Within PBEsol on HSE06 geometries, As on Hf's site in monoclinic HfO2 (P21/c) (charge -2, spin 1/2, about C1 symmetry, nucleus: Hf with 7 O at 1.96 to 2.27 Å, 3.29 Å from the atom with the most spin) (remark: this charge is never the stable one; the isotropic part lacks core polarization) is found to have an isotropic component of the ¹⁷⁷Hf hyperfine tensor of 6.38 MHz and a ¹⁷⁷Hf anisotropic hyperfine parameter b (A∥ = a + 2b) of 0.91 MHz.